{"formula": "Ge4 Y3 (010) surface", "sg": "Cmcm", "case": "terminated by 2 Ge, with Y beneath", "xc": "r²SCAN", "work function φ [eV]": 3.57}
{"formula": "Hf1 O8 Zr3 (112) surface", "sg": "I-42m", "case": "terminated by 2 O, with 2 O and HfZr3 beneath, from the bulk band edges", "xc": "HSE06", "ionisation energy [eV]": 8.22}